Formula, System, Theory, Remark, Result
"Ge(001)-(2×1):H surface, apart from the reacting sites", "reaction Si2H6(g) → SiH3* + SiH3* (dissociative adsorption; SiH3 goes to the Ge atom and SiH3 to the Ga atom) at the two atoms of one dimer (bare Ge and bare Ga), slab model with a 2.56 nm² lateral cell", HSE06-D3(BJ)//r2SCAN+rVV10 with a ωB97M-V cluster correction, not checked against measurements, reactant adsorption energy (negative if bound) -0.50 eV
otherwise hydrogen-terminated Si(001) 2x1 surface with rebonded SB-type steps, "reaction SbH3(g) → SbH2* + H* (dissociative adsorption) at the two atoms of the upper terrace's last dimer (bare Si and bare Si), slab model with a 4.73 nm² lateral cell", r2SCAN+rVV10, not checked against measurements, reactant adsorption energy (negative if bound) -0.33 eV; reaction energy relative to the separated reactants -2.62 eV
H-terminated Ge(100)-(2×1) (one H per dimer atom), "etch step (*Ge)Ge(OH)3 + H2O(g) → *GeH + Ge(OH)4(g) (H2O breaking the last Ge-Ge back bond; once the site has reacted with 2 H2O), simulation box with 1.28 nm² in-plane area", r2SCAN+rVV10, not checked against measurements, E_ads of the reactant (negative if bound) -0.50 eV
α-quartz SiO2(0001) slab at a geminal hydroxyl coverage of 9.7 OH/nm², "etch step (*O)SiF3 + CH3F(g) → *OCH3 + SiF4(g) (CH3F breaking the last Si-O back bond; once the site has reacted with 1 HF), simulation box with 1.44 nm² in-plane area", r2SCAN+rVV10, not checked against measurements, E_ads of the reactant (negative if bound) -0.43 eV; overall reaction energy at the best site identified (reactants and products both separated) 0.20 eV
bare α-Al2O3(0001), "reaction Zr(NEtMe)4 → Zr(NEtMe)3* + NEtMe* (dissociative adsorption), 1.37 nm² cell", r2SCAN+rVV10, not checked against measurements, "E_ads before reaction (negative = bound) -6.55 eV; reaction energy relative to the separated reactants -5.89 eV; ΔE_rxn relative to the separated reactants, best site found -6.35 eV"
bare GaN(11-20), "reaction B(C2H5)3(g) → B(C2H5)2* + C2H5* (dissociative adsorption; B(C2H5)2 goes to the N atom and C2H5 to the Ga atom) at two bonded surface atoms (bare Ga and bare N), simulation box cross-sectional area: 1.14 nm2", r2SCAN+rVV10, not checked against measurements, E_ads before reaction (negative = bound) -1.84 eV; reaction energy relative to the separated reactants -2.48 eV
β-Si3N4(0001) with a mixed termination of 6.0 NH and 6.0 Cl per nm², "etch step (*N)2(*NH)SiCl + HF(g) → (*N)2SiClF + *NH2 (HF breaking the Si-N back bond (to *NH)), simulation box with 1.50 nm² in-plane area", RPBE//r2SCAN+rVV10, not checked against measurements, E_ads of the reactant (negative if bound) 0.00 eV
"hydroxylated monoclinic HfO2(-111), with 2.3 terminal OH and 2.3 bridging OH per nm²", "reaction O-GaEt2* + H2O → O-GaEt(OH)* + C2H6 (co-reactant's ligand exchange; following O-H* + GaEt3 → O-GaEt2* + C2H6; the grafted Ga is bonded to one O and one OH of the surface), 1.31 nm² cell", RPBE//r2SCAN+rVV10, not checked against measurements, "reactant adsorption energy (negative if bound) -0.66 eV; E(separated products) − E(separated reactants) -1.85 eV; ΔE_rxn from the separated reactants to the adsorbed products, prior to desorption -1.58 eV; ΔE_des of the gaseous product -0.27 eV"
clean GaAs(110), "reaction PH3(g) → PH2* + H* (dissociative adsorption; PH2 goes to the Ga atom and H to the As atom) at two top atoms that face each other across a trough (bare Ga and bare As), 1.35 nm² cell", r2SCAN+rVV10, not checked against measurements, reactant adsorption energy (negative if bound) -0.82 eV; reaction energy relative to the separated reactants -0.28 eV